Relaxed structures from a DFT study of interstitial O near the interface of Al2SiO5 on GaN(0001)

They can include metastable forms and reference structures, such as a clean host or a free molecule. Learned potentials proposed many of the starting structures, and made any amorphous part.

A periodic cell (Al30Ga75H4N75O77Si15, charge -2), relaxed in r2SCAN:
276
Lattice="11.4785 0 0 -0.4415 11.47 0 0.5053 -0.5656 23.5528" pbc="T T T"
N 0.462 1.723 0.016
N 2.67 4.011 0.005
N 11.131 4.779 0.041
N 4.999 6.353 0.011
N 0.974 10.204 0.045
N 3.57 0.939 0.103
N 8.014 5.607 0.053
N 10.24 7.893 0.111
N 7.208 8.709 0.089
N 9.369 10.925 0.102
Ga 5.373 1.463 0.53
Ga 7.55 3.754 0.462
Ga 4.427 4.588 0.509
Ga 8.41 0.734 0.55
Ga 2.246 2.28 0.619
Ga 10.664 3.03 0.649
Ga 1.414 5.321 0.567
Ga 9.838 6.054 0.632
Ga 6.687 6.935 0.629
Ga 3.632 7.603 0.554
Ga 5.811 9.917 0.593
Ga 2.792 10.592 0.607
Ga 0.099 -0.015 0.698
Ga 0.535 8.413 0.677
Ga 8.913 9.148 0.739
N 8.455 0.718 2.529
N 5.383 1.49 2.504
N 7.564 3.775 2.454
N 4.501 4.533 2.514
N 3.603 7.599 2.547
N 0.081 -0.043 2.628
N 2.271 2.237 2.59
N 10.67 3.009 2.6
N 1.413 5.337 2.563
N 9.797 6.078 2.588
N 6.716 6.858 2.591
N 0.536 8.383 2.611
N 5.819 9.918 2.575
N 2.737 10.651 2.58
N 8.93 9.149 2.663
Ga 5.812 3.274 3.146
Ga 4.935 6.319 3.147
Ga 6.697 0.223 3.191
Ga 3.614 0.973 3.179
Ga 0.522 1.745 3.238
Ga 8.885 2.509 3.155
Ga 2.734 4.036 3.154
Ga 11.134 4.803 3.187
Ga 8.02 5.554 3.162
Ga 1.863 7.095 3.212
Ga 10.25 7.857 3.233
Ga 7.139 8.641 3.213
Ga 4.059 9.378 3.191
Ga 0.983 10.164 3.238
Ga 9.345 10.943 3.236
N 8.908 2.501 5.12
N 5.826 3.266 5.112
N 2.736 4.022 5.13
N 11.132 4.789 5.144
N 8.034 5.547 5.125
N 4.937 6.32 5.117
N 6.711 0.219 5.152
N 3.621 0.971 5.15
N 0.53 1.73 5.192
N 1.857 7.097 5.165
N 10.255 7.862 5.182
N 7.149 8.629 5.167
N 4.059 9.386 5.156
N 0.975 10.163 5.188
N 9.36 10.93 5.184
Ga 6.701 6.828 5.745
Ga 11.566 -0.049 5.835
Ga 8.476 0.73 5.796
Ga 5.38 1.492 5.773
Ga 2.302 2.248 5.798
Ga 10.674 3.009 5.771
Ga 7.588 3.766 5.761
Ga 4.497 4.54 5.752
Ga 1.423 5.301 5.765
Ga 9.806 6.063 5.756
Ga 3.631 7.597 5.778
Ga 0.548 8.377 5.809
Ga 8.917 9.138 5.793
Ga 5.82 9.9 5.788
Ga 2.744 10.661 5.811
N 8.497 0.72 7.75
N 5.383 1.49 7.724
N 10.685 2.995 7.724
N 7.601 3.752 7.713
N 4.495 4.531 7.707
N 1.426 5.299 7.711
N 9.824 6.063 7.7
N 6.708 6.821 7.693
N 3.638 7.593 7.725
N 8.928 9.13 7.744
N 5.827 9.898 7.741
N 11.562 -0.064 7.799
N 2.299 2.234 7.773
N 0.568 8.393 7.758
N 2.744 10.657 7.777
Ga 6.72 0.224 8.345
Ga 11.146 4.777 8.332
Ga 8.046 5.553 8.295
Ga 10.275 7.853 8.333
Ga 7.155 8.6 8.344
Ga 3.64 0.962 8.408
Ga 0.518 1.729 8.396
Ga 8.935 2.501 8.395
Ga 5.823 3.277 8.355
Ga 2.738 4.037 8.383
Ga 4.947 6.306 8.359
Ga 1.875 7.079 8.36
Ga 4.065 9.364 8.4
Ga 9.347 10.899 8.434
Ga 0.989 10.169 8.461
N 8.071 5.554 10.216
N 6.73 0.239 10.272
N 5.825 3.291 10.296
N 2.717 4.037 10.348
N 11.153 4.756 10.266
N 4.952 6.283 10.298
N 1.877 7.068 10.283
N 10.317 7.841 10.259
N 7.154 8.58 10.279
N 4.072 9.344 10.349
N 3.658 0.96 10.38
N 0.505 1.716 10.36
N 8.953 2.506 10.366
N 9.316 10.882 10.418
N 0.988 10.201 10.469
Ga 9.841 6.065 10.8
Ga 5.443 1.495 10.932
Ga 2.285 2.236 10.892
Ga 7.597 3.811 10.883
Ga 6.721 6.791 10.871
Ga 0.585 8.348 10.928
Ga 5.854 9.891 10.877
Ga 8.446 0.731 11.004
Ga 10.713 3.031 11.017
Ga 4.493 4.545 11.003
Ga 1.384 5.322 10.968
Ga 3.639 7.551 11.009
Ga 8.92 9.027 10.988
Ga 11.501 -0.039 11.057
Ga 2.819 10.631 11.097
H 9.077 8.65 12.456
O 9.798 5.746 12.611
O 6.868 6.405 12.647
O 6.101 10.271 12.594
O 7.606 3.821 12.744
O 1.013 8.261 12.717
O 5.568 1.78 12.8
O 2.268 2.033 12.755
O 4.221 4.129 12.808
O 1.033 5.513 12.827
O 3.6 7.112 12.754
O 11.13 0.36 12.921
O 8.383 1.056 12.9
O 11.149 3.157 12.91
O 3.317 10.573 12.865
Al 3.945 2.236 13.482
Al 7.18 2.266 13.537
Al 8.252 5.436 13.464
Al 0.648 1.774 13.592
Al 10.991 4.836 13.609
Al 2.219 6.602 13.652
Al 9.558 0.081 13.876
O 8.227 9.963 14.023
Si 6.54 9.991 14.081
Si 0.655 8.814 14.191
Al 6.369 6.984 14.278
Si 4.269 4.74 14.393
Si 2.911 10.824 14.39
O 10.594 8.791 14.494
O 1.379 10.231 14.485
O 9.261 4.478 14.623
O 8.156 6.94 14.607
O 5.974 8.592 14.623
O 3.61 0.935 14.688
O 2.899 5.441 14.79
O 5.581 5.543 14.8
Al 8.943 8.503 14.893
O 4.263 3.186 14.954
O 1.422 7.565 15.015
O 6.594 -0.349 15.137
O 7.226 2.591 15.223
O 0.88 1.669 15.257
O 11.31 5.346 15.446
O 9.734 0.58 15.476
O 3.614 10.22 15.78
Si 9.825 4.779 16.106
Al 3.944 2.058 16.349
Al 0.716 6.593 16.374
O 8.701 9.066 16.472
Al 5.258 10.884 16.621
Si 6.789 2.374 16.73
O 5.517 1.305 16.773
Al 1.173 1.124 16.852
O 10.003 3.374 16.871
Al 9.414 0.774 17.095
O 9.283 5.921 17.055
O 0.784 10.659 17.052
O 2.891 0.904 17.207
O 11.411 7.919 17.232
O 3.963 3.561 17.351
Al 2.669 10.561 17.352
O 7.893 1.505 17.623
O 1.309 2.911 17.627
O 1.66 5.787 17.645
O 6.488 3.605 17.698
O 6.65 6.815 17.711
O 6.497 9.896 17.683
O 3.981 6.728 17.904
Si 0.44 9.279 17.906
Si 8.073 9.425 17.864
O 11.001 1.158 18.046
Al 11.149 3.003 18.095
Al 2.475 4.157 18.063
O 2.07 8.923 18.139
O 4.221 10.662 18.153
Al 8.272 6.564 18.342
O 8.836 10.879 18.326
Al 2.457 7.185 18.565
Si 5.375 6.934 18.657
Al 5.098 3.935 18.817
O 8.382 8.262 18.921
O 11.137 9.835 19.181
O 11.03 4.181 19.347
Al 5.439 10.084 19.255
Al 10.678 -0.195 19.375
Al 7.454 1.675 19.485
O 5.103 8.338 19.511
O 3.358 3.901 19.606
O 8.555 5.355 19.648
O 5.537 5.588 19.645
O 6.904 0.02 19.701
O 8.965 2.62 19.678
Si 9.529 4.159 19.963
O 6.164 2.771 20.086
O 1.902 6.989 20.165
O 10.7 0.79 20.898
O 1.657 -0.372 21.23
O 1.271 2.685 21.225
O 5.382 10.172 21.2
Al 3.044 3.383 21.343
O 8.012 9.984 21.296
Si 7.245 -0.409 21.437
O 7.864 1.19 21.379
O 11.354 5.965 21.447
O 9.3 7.518 21.375
O 2.931 9.134 21.36
O 4.147 1.894 21.454
O 9.96 3.724 21.52
Al 5.473 5.893 21.528
O 3.981 6.807 21.515
O 6.334 7.455 21.477
O 0.25 8.626 21.526
Al 4.637 8.555 21.526
Al 9.442 1.954 21.56
Si 5.515 2.728 21.618
O 4.888 4.223 21.647
O 2.078 4.873 21.59
Si 2.395 6.457 21.593
Al 0.869 1.066 21.701
Al 0.325 4.269 21.665
Al 7.832 8.286 21.725
Si 1.505 9.63 21.815
Si 10.774 7.363 21.892
H 4.042 0.444 22.631
H 8.602 5.119 22.592
H 9.851 10.292 22.636
N 6.252 2.661 23.264
N 7.169 -0.351 23.373
N 2.278 6.63 23.429
N 9.44 1.923 23.478
N 4.605 8.787 23.524

A periodic cell (Al30Ga75H4N75O77Si15, charge -2), relaxed in r2SCAN:
276
Lattice="11.4785 0 0 -0.4415 11.47 0 0.5053 -0.5656 23.5528" pbc="T T T"
N 3.573 0.975 0.017
N 0.431 1.709 0.024
N 11.121 4.788 0.026
N 4.982 6.329 0.043
N 0.988 10.218 0.049
N 10.259 7.902 0.098
N 7.202 8.7 0.104
N 9.354 10.918 0.106
N 8.052 5.618 0.158
Ga 5.383 1.489 0.516
Ga 4.394 4.576 0.546
Ga 8.397 0.736 0.56
Ga 2.203 2.254 0.619
Ga 10.65 3.04 0.649
Ga 7.581 3.778 0.553
Ga 1.395 5.328 0.552
Ga 9.85 6.073 0.642
Ga 6.683 6.912 0.647
Ga 3.656 7.607 0.554
Ga 5.818 9.92 0.609
Ga 2.814 10.6 0.591
Ga 0.548 8.421 0.672
Ga 8.913 9.134 0.738
Ga -0.36 11.441 0.702
N 8.456 0.718 2.543
N 5.375 1.495 2.499
N 7.574 3.774 2.525
N 4.483 4.53 2.538
N 1.418 5.334 2.549
N 0.079 -0.048 2.631
N 2.271 2.229 2.578
N 10.674 3.013 2.606
N 9.812 6.086 2.607
N 6.712 6.859 2.618
N 3.606 7.607 2.554
N 0.543 8.386 2.608
N 5.822 9.92 2.59
N 2.746 10.663 2.564
N 8.933 9.145 2.666
Ga 6.693 0.228 3.192
Ga 3.62 0.976 3.183
Ga 0.519 1.741 3.236
Ga 8.895 2.503 3.178
Ga 5.808 3.274 3.159
Ga 2.724 4.03 3.165
Ga 11.138 4.806 3.191
Ga 8.03 5.565 3.179
Ga 4.931 6.322 3.155
Ga 1.868 7.096 3.206
Ga 10.258 7.862 3.24
Ga 7.141 8.641 3.22
Ga 4.062 9.382 3.192
Ga 0.991 10.167 3.231
Ga 9.342 10.938 3.24
N 8.914 2.498 5.139
N 5.824 3.266 5.124
N 2.732 4.018 5.135
N 11.138 4.789 5.149
N 8.039 5.551 5.143
N 4.936 6.319 5.127
N 6.71 0.223 5.157
N 3.622 0.972 5.152
N 0.532 1.727 5.191
N 1.859 7.094 5.162
N 10.26 7.866 5.189
N 7.151 8.632 5.177
N 4.058 9.39 5.159
N 0.981 10.164 5.183
N 9.361 10.928 5.189
Ga 6.702 6.83 5.748
Ga 11.567 -0.053 5.832
Ga 8.477 0.727 5.801
Ga 5.381 1.493 5.779
Ga 2.302 2.245 5.803
Ga 10.679 3.008 5.775
Ga 7.59 3.767 5.763
Ga 4.496 4.539 5.756
Ga 1.424 5.302 5.769
Ga 9.812 6.066 5.759
Ga 3.631 7.599 5.777
Ga 0.554 8.379 5.805
Ga 8.92 9.137 5.797
Ga 5.821 9.903 5.788
Ga 2.746 10.662 5.813
N 5.383 1.49 7.73
N 10.689 2.994 7.727
N 7.601 3.751 7.718
N 4.495 4.529 7.711
N 1.431 5.299 7.715
N 9.829 6.064 7.704
N 6.707 6.821 7.698
N 3.639 7.594 7.724
N 8.93 9.128 7.75
N 5.828 9.9 7.744
N 11.563 -0.067 7.8
N 8.498 0.717 7.756
N 2.301 2.233 7.775
N 0.573 8.393 7.755
N 2.745 10.657 7.779
Ga 6.72 0.225 8.347
Ga 11.149 4.776 8.33
Ga 8.049 5.553 8.291
Ga 10.281 7.854 8.331
Ga 7.156 8.6 8.343
Ga 3.642 0.961 8.411
Ga 0.52 1.727 8.393
Ga 8.937 2.5 8.393
Ga 5.823 3.277 8.359
Ga 2.74 4.036 8.385
Ga 4.946 6.304 8.357
Ga 1.879 7.079 8.36
Ga 4.066 9.363 8.398
Ga 9.347 10.896 8.436
Ga 0.991 10.166 8.459
N 8.075 5.554 10.212
N 6.729 0.243 10.274
N 5.825 3.291 10.304
N 2.721 4.035 10.35
N 11.157 4.754 10.263
N 4.95 6.28 10.296
N 1.882 7.068 10.284
N 10.326 7.842 10.257
N 7.154 8.579 10.28
N 4.073 9.343 10.347
N 3.66 0.958 10.382
N 0.508 1.714 10.354
N 8.956 2.505 10.365
N 9.314 10.878 10.424
N 0.991 10.196 10.469
Ga 9.846 6.065 10.79
Ga 5.441 1.495 10.94
Ga 2.286 2.233 10.889
Ga 7.601 3.811 10.877
Ga 6.72 6.788 10.863
Ga 0.591 8.345 10.93
Ga 5.854 9.892 10.869
Ga 11.506 -0.042 11.043
Ga 8.444 0.735 11.002
Ga 10.718 3.029 11.011
Ga 4.494 4.545 11.01
Ga 1.388 5.321 10.962
Ga 3.644 7.55 11.009
Ga 8.923 9.02 10.984
Ga 2.82 10.629 11.094
H 9.07 8.6 12.443
O 9.803 5.749 12.6
O 6.846 6.377 12.635
O 6.074 10.286 12.587
O 7.61 3.82 12.739
O 1.028 8.25 12.725
O 5.557 1.789 12.814
O 2.265 2.028 12.751
O 4.212 4.128 12.82
O 1.036 5.516 12.816
O 3.607 7.111 12.755
O 11.134 0.358 12.899
O 8.373 1.065 12.906
O 11.155 3.153 12.902
O 3.31 10.569 12.864
Al 8.257 5.433 13.448
Al 3.929 2.244 13.491
Al 7.168 2.281 13.537
Al 0.646 1.767 13.585
Al 10.999 4.834 13.594
Al 2.206 6.625 13.642
Al 9.564 0.068 13.836
O 8.228 9.955 13.972
Si 6.544 9.984 14.059
Si 0.653 8.817 14.194
Al 6.351 6.969 14.258
Si 4.239 4.75 14.398
Si 2.902 10.823 14.386
O 10.589 8.786 14.479
O 1.367 10.239 14.478
O 9.279 4.47 14.601
O 8.141 6.932 14.575
O 5.975 8.586 14.599
O 3.602 0.932 14.69
O 2.875 5.463 14.789
O 5.558 5.54 14.811
Al 8.935 8.49 14.85
O 4.194 3.199 14.977
O 1.422 7.579 15.026
O 6.176 11.101 15.135
O 0.899 1.662 15.247
O 7.14 2.677 15.228
O 9.802 0.559 15.426
O 11.333 5.346 15.426
O 3.605 10.207 15.773
Si 9.84 4.804 16.078
Al 3.923 2.042 16.349
Al 0.723 6.59 16.378
O 8.666 9.079 16.414
Al 5.25 10.823 16.598
O 5.487 1.239 16.712
Si 6.789 2.242 16.704
Al 1.165 1.108 16.843
O 9.992 3.428 16.89
O 9.287 5.995 16.95
Al 9.466 0.673 17.046
O 0.778 10.651 17.043
O 2.883 0.897 17.226
O 11.426 7.916 17.256
O 3.997 3.537 17.407
Al 2.672 10.552 17.357
O 7.937 1.375 17.483
O 1.297 2.906 17.592
O 1.66 5.772 17.66
O 6.646 6.747 17.726
O 6.497 9.879 17.674
Si 8.073 9.408 17.828
O 3.974 6.778 17.85
Si 0.442 9.286 17.924
O 10.993 1.145 18.03
O 6.516 3.205 18.004
Al 11.138 2.991 18.085
Al 2.458 4.131 18.069
O 4.231 10.645 18.15
O 2.072 8.94 18.154
Al 8.302 6.58 18.283
O 8.867 10.828 18.294
Al 2.463 7.198 18.556
Si 5.354 6.885 18.65
O 8.4 8.255 18.873
Al 5.003 3.802 18.954
O 11.164 9.862 19.206
Al 5.475 10.091 19.249
Al 7.266 1.817 19.287
Al 10.648 -0.202 19.389
O 11.025 4.053 19.427
O 8.675 5.396 19.519
O 5.127 8.316 19.504
O 3.254 3.768 19.65
O 5.424 5.501 19.602
O 6.936 0.092 19.667
O 8.817 2.634 19.687
Si 9.476 4.137 19.983
O 5.862 2.535 20.232
O 1.949 7.006 20.167
O 10.673 0.805 20.897
O 5.371 10.204 21.158
O 1.714 -0.35 21.255
O 1.315 2.682 21.287
O 7.982 10.041 21.286
Si 7.221 -0.338 21.417
Al 2.967 3.558 21.433
O 11.208 5.951 21.379
O 9.323 7.679 21.36
O 2.96 9.081 21.392
O 7.759 1.259 21.504
O 9.921 3.685 21.532
O 7.074 4.526 21.54
Al 5.657 5.78 21.536
O 4.075 6.73 21.518
O 6.354 7.464 21.469
Al 4.705 8.506 21.497
O 0.305 8.609 21.521
Al 9.364 1.95 21.574
Al 11.728 4.288 21.631
O 1.982 4.971 21.591
Si 2.474 6.521 21.6
Al 0.839 1.063 21.712
Si 6.127 3.249 21.708
O 4.689 4.055 21.693
Al 7.822 8.335 21.744
Si 1.536 9.627 21.822
Si 10.769 7.38 21.872
H 4.054 0.338 22.55
H 9.83 10.284 22.64
H 8.494 5.044 22.69
N 7.152 -0.355 23.396
N 6.276 2.709 23.393
N 2.308 6.649 23.432
N 9.431 1.925 23.508
N 3.137 3.404 23.531
N 4.625 8.792 23.516

A periodic cell (Al30Ga75H4N75O77Si15, charge -1, net moment 1 μB), relaxed in r2SCAN:
276
Lattice="11.4785 0 0 -0.4415 11.47 0 0.5053 -0.5656 23.5528" pbc="T T T"
N 0.46 1.703 0.024
N 11.145 4.764 0.01
N 8.018 5.595 0.05
N 0.976 10.183 0.043
N 3.569 0.925 0.095
N 10.24 7.881 0.106
N 7.209 8.692 0.078
N 9.367 10.911 0.1
Ga 5.373 1.451 0.524
Ga 7.556 3.747 0.468
Ga 4.43 4.568 0.522
Ga 3.626 7.582 0.547
Ga 8.413 0.722 0.552
Ga 2.24 2.25 0.634
Ga 10.668 3.02 0.648
Ga 1.409 5.302 0.584
Ga 9.847 6.038 0.625
Ga 6.689 6.92 0.627
Ga 5.812 9.9 0.588
Ga 2.791 10.577 0.611
Ga 0.54 8.387 0.669
Ga 8.911 9.133 0.741
Ga -0.346 11.431 0.705
N 8.455 0.708 2.525
N 5.383 1.481 2.494
N 7.562 3.765 2.452
N 4.496 4.519 2.506
N 3.603 7.583 2.534
N 0.082 -0.057 2.63
N 2.272 2.228 2.589
N 10.671 3 2.595
N 1.416 5.32 2.558
N 9.801 6.064 2.579
N 6.713 6.845 2.584
N 0.541 8.366 2.602
N 5.82 9.907 2.567
N 2.738 10.64 2.578
N 8.93 9.136 2.661
Ga 5.813 3.261 3.149
Ga 6.697 0.212 3.189
Ga 3.617 0.96 3.183
Ga 0.52 1.732 3.241
Ga 8.886 2.498 3.157
Ga 2.735 4.022 3.17
Ga 11.133 4.791 3.194
Ga 8.021 5.544 3.162
Ga 4.934 6.308 3.151
Ga 1.865 7.083 3.215
Ga 10.252 7.844 3.232
Ga 7.138 8.63 3.214
Ga 4.061 9.365 3.189
Ga 0.984 10.149 3.24
Ga 9.344 10.931 3.24
N 6.709 0.211 5.149
N 3.621 0.963 5.15
N 8.907 2.494 5.12
N 5.825 3.259 5.11
N 2.737 4.014 5.134
N 11.134 4.782 5.145
N 8.034 5.54 5.122
N 4.936 6.31 5.116
N 0.53 1.723 5.191
N 1.858 7.086 5.164
N 10.256 7.854 5.178
N 7.148 8.621 5.165
N 4.059 9.376 5.153
N 0.975 10.153 5.187
N 9.358 10.922 5.184
Ga 6.701 6.821 5.748
Ga 11.565 -0.058 5.836
Ga 8.474 0.722 5.798
Ga 5.38 1.485 5.777
Ga 2.301 2.239 5.805
Ga 10.674 3.001 5.775
Ga 7.587 3.759 5.764
Ga 4.498 4.532 5.761
Ga 1.423 5.293 5.774
Ga 9.806 6.057 5.759
Ga 3.632 7.589 5.783
Ga 0.548 8.369 5.811
Ga 8.917 9.129 5.793
Ga 5.819 9.893 5.79
Ga 2.744 10.652 5.813
N 5.382 1.488 7.727
N 10.685 2.991 7.727
N 7.598 3.749 7.717
N 4.494 4.527 7.714
N 1.428 5.294 7.718
N 9.823 6.06 7.703
N 6.705 6.817 7.695
N 3.639 7.588 7.729
N 8.927 9.125 7.745
N 5.826 9.896 7.743
N 11.561 -0.067 7.8
N 8.494 0.715 7.752
N 2.298 2.232 7.778
N 0.567 8.388 7.759
N 2.744 10.653 7.778
Ga 11.145 4.774 8.335
Ga 8.044 5.551 8.299
Ga 10.274 7.851 8.336
Ga 7.154 8.597 8.347
Ga 6.716 0.222 8.351
Ga 3.64 0.959 8.411
Ga 0.518 1.726 8.4
Ga 8.933 2.497 8.395
Ga 5.821 3.273 8.365
Ga 2.739 4.033 8.394
Ga 4.947 6.301 8.368
Ga 1.876 7.075 8.365
Ga 4.064 9.36 8.404
Ga 9.345 10.895 8.434
Ga 0.988 10.166 8.461
N 8.069 5.557 10.22
N 6.723 0.242 10.281
N 5.82 3.29 10.312
N 11.153 4.758 10.271
N 4.95 6.279 10.31
N 1.878 7.068 10.289
N 10.316 7.843 10.263
N 7.151 8.58 10.283
N 3.656 0.96 10.382
N 0.507 1.717 10.366
N 8.952 2.507 10.366
N 2.72 4.037 10.365
N 4.07 9.343 10.355
N 9.315 10.881 10.42
N 0.987 10.202 10.471
Ga 9.84 6.067 10.8
Ga 5.434 1.494 10.949
Ga 2.287 2.233 10.902
Ga 7.598 3.813 10.882
Ga 6.719 6.792 10.879
Ga 0.585 8.35 10.925
Ga 5.852 9.892 10.881
Ga 8.445 0.732 10.999
Ga 10.711 3.032 11.015
Ga 4.493 4.543 11.024
Ga 1.384 5.324 10.972
Ga 3.639 7.55 11.015
Ga 8.918 9.028 10.991
Ga 11.499 -0.039 11.056
Ga 2.817 10.634 11.095
H 9.062 8.646 12.46
O 9.796 5.756 12.614
O 6.084 10.269 12.603
O 7.605 3.83 12.743
O 6.855 6.406 12.66
O 1.024 8.274 12.72
O 5.551 1.804 12.823
O 2.274 2.047 12.772
O 1.033 5.525 12.833
O 3.6 7.112 12.763
O 11.127 0.369 12.922
O 8.378 1.061 12.896
O 11.146 3.165 12.912
O 4.215 4.136 12.858
O 3.325 10.62 12.866
Al 3.938 2.288 13.515
Al 7.18 2.274 13.523
Al 8.249 5.446 13.462
Al 0.644 1.783 13.586
Al 10.991 4.844 13.602
Al 2.2 6.637 13.652
Al 9.556 0.096 13.875
O 8.221 9.983 14.026
Si 6.536 10.004 14.087
Si 0.65 8.853 14.18
Al 6.37 6.999 14.288
Si 4.247 4.785 14.422
Si 2.913 10.852 14.387
O 10.589 8.83 14.485
O 1.377 10.27 14.47
O 9.245 4.481 14.63
O 8.158 6.956 14.609
O 5.979 8.607 14.648
O 3.62 0.966 14.718
O 2.877 5.488 14.819
O 5.563 5.573 14.834
Al 8.939 8.524 14.888
O 4.202 3.24 15.048
O 1.409 7.61 15.019
O 6.587 -0.334 15.143
O 7.215 2.585 15.211
O 0.886 1.68 15.252
O 11.3 5.366 15.436
O 9.736 0.608 15.475
O 3.606 10.242 15.78
Si 9.817 4.799 16.101
Al 3.929 1.996 16.348
Al 0.66 6.651 16.349
O 8.705 9.092 16.472
Al 5.262 10.879 16.626
Si 6.789 2.38 16.716
Al 1.153 1.116 16.837
O 5.516 1.314 16.797
O 9.995 3.406 16.894
O 9.299 5.956 17.045
O 0.771 10.669 17.029
Al 9.418 0.805 17.091
O 2.864 0.912 17.246
O 11.364 7.957 17.227
Al 2.662 10.566 17.349
O 3.964 3.514 17.474
O 7.891 1.529 17.629
O 1.321 2.987 17.572
O 6.494 3.656 17.631
O 1.631 5.862 17.611
O 6.654 6.818 17.709
O 6.499 9.906 17.69
O 3.98 6.638 17.936
Si 0.422 9.302 17.893
Si 8.08 9.447 17.864
O 11.027 1.186 18.038
Al 2.427 4.28 17.971
Al 11.172 3.031 18.085
O 2.06 8.936 18.108
O 4.216 10.66 18.15
Al 8.286 6.585 18.332
O 8.841 10.91 18.327
Al 2.471 7.227 18.549
Si 5.384 6.933 18.659
Al 5.234 3.981 18.846
O 8.385 8.28 18.92
O 11.149 9.864 19.181
Al 5.431 10.081 19.257
Al 10.687 -0.173 19.374
O 11.067 4.169 19.382
Al 7.484 1.649 19.494
O 3.375 3.926 19.509
O 5.074 8.333 19.483
O 8.574 5.346 19.614
O 6.895 0.015 19.705
O 8.985 2.614 19.676
O 5.586 5.595 19.661
Si 9.54 4.153 19.957
O 6.198 2.79 20.062
O 1.903 7.012 20.135
O 10.706 0.799 20.899
O 1.667 -0.379 21.232
O 1.303 2.655 21.243
O 5.384 10.153 21.193
O 8.016 9.967 21.29
Si 7.249 -0.426 21.441
O 7.872 1.184 21.368
O 4.181 1.869 21.42
O 2.132 4.842 21.446
O 9.302 7.46 21.369
O 2.927 9.124 21.355
Al 3.053 3.314 21.488
O 9.962 3.738 21.519
Al 5.465 5.892 21.547
O 11.448 5.984 21.463
O 3.971 6.798 21.491
O 6.324 7.457 21.466
Al 4.628 8.546 21.533
O 0.231 8.636 21.519
Al 9.448 1.957 21.569
Si 5.536 2.723 21.601
O 4.854 4.205 21.591
Al 0.341 4.256 21.622
Si 2.377 6.446 21.558
Al 0.866 1.042 21.715
Al 7.841 8.264 21.715
Si 1.502 9.62 21.814
Si 10.782 7.357 21.893
H 4.04 0.416 22.623
H 8.602 5.107 22.589
H 9.852 10.276 22.634
N 6.252 2.661 23.244
N 7.17 -0.361 23.362
N 2.273 6.586 23.397
N 9.441 1.916 23.476
N 3.17 3.421 23.532
N 5.503 5.761 23.544
N 4.601 8.768 23.52
